{"formula": "NaVMoO6", "sg": "P1", "xc": "r2SCAN+rVV10", "density [g/cm^3]": 4.13, "formation energy with respect to competing phases [meV per atom]": 58, "atomization energy per atom [eV/atom]": 5.53}
{"formula": "InGa5N6", "sg": "P31m", "case": "temperature: 300", "xc": "Boltzmann equation in the hybrid HSE06", "average lattice thermal conductivity at room temperature (HSE06) [W/(m·K)]": 94.3, "HSE06 Boltzmann-transport lattice thermal conductivity κl along the poorest-conducting direction at room temperature [W/(m·K)]": 92.45, "ratio of maximum to minimum directional lattice thermal conductivity at room temperature from the Boltzmann transport equation with HSE06": 1.06, "average fractional linewidth Γ/ω at room temperature from the HSE06 phonon BTE [%]": 0.24, "relative coherence contribution to the lattice thermal conductivity at room temperature (BTE, HSE06) [%]": 0.37}
{"formula": "Sr5Ge2N6", "sg": "C2/c", "xc": "r²SCAN", "K0 [GPa]": 82}
{"formula": "CsHgGaS3", "sg": "C2/c", "xc": "r2SCAN+rVV10", "density [g/cm^3]": 5.08, "formation energy with respect to competing phases [meV per atom]": 23, "atomization energy per atom [eV/atom]": 3.19}